First-principles data

ωB97X-D3(BJ) predicts that NbCl5 + AlH(CH3)2 → NbHCl4 + Al(CH3)2Cl (gas-phase ligand exchange) has a newly formed Nb–H bond distance in product 1 of 1.70 angstrom, a BO_Mayer(Nb–H) of the new bond in product 1 of 0.95, a Hirshfeld atomic charge of niobium in product 1 of 0.70 e, a newly formed Al–Cl bond distance in product 2 of 2.11 angstrom, a Mayer bond index for the Al-Cl bond formed in the second product of 1.14 and a Hirshfeld charge of the aluminum atom in the second product of 0.58 e.